DFT results

Q: What does r²SCAN+rVV10 give for K2CuBr2Cl (Cmcm, orthorhombic)?
A: The distance to the next valence band is 0.00 eV.

Task: estimate the r²SCAN result for PdAgSn (P4/nmm).
Answer: unscreened plasma energy of free electrons 6.95 eV, least unscreened plasma energy over polarisations 6.37 eV, lowest plasmon 9.40 eV, plasmonic quality −ε1/ε2 at 633 nm 0.80, sunlight absorbed by an opaque piece 30 % and daylight through a 10 nm film 34 %